{"formula": "CoSnF6", "sg": "R-3", "case": "Mn substituting for Co, 1 in 4", "xc": "mTASK", "total magnetic moment per cell [μ_B]": 14, "largest on-site spin moment [μ_B]": 4.746}
{"formula": "MgTi5N6 (magnesium titanium nitride)", "sg": "#12", "case": "Mo-on-Ti substitution (site 3 of 3), 1 in 15", "xc": "HSE", "remark": "doubtful: it includes the strain energy of another functional's geometry", "ΔE_sub [eV]": 2.95}